Simulation summary

Q: What does r2SCAN give for an O atom (bonded to 1 In, 1 Ga and 1 Zn; 3.04 Å from the defect) at an O vacancy holding two H (charge 0; as two H on metals; the missing O was bonded to 1 In, 1 Ga and 1 Zn; nearest metals Ga at 1.9 Å, Zn at 2.3 Å, In at 2.5 Å, Ga at 2.8 Å and Ga at 3.1 Å) in amorphous InGaZnO4 (remark: not checked against measurements; a learned potential made the glass; includes a lasting rearrangement of the glass; with the core hole its sign may differ)?
A: The O 1s binding energy shift in the initial-state approximation, relative to the O mean in the pristine film is -0.18 eV and the initial-state contribution to the O 1s binding energy shift, referenced to the same atom with no defect present is -0.17 eV.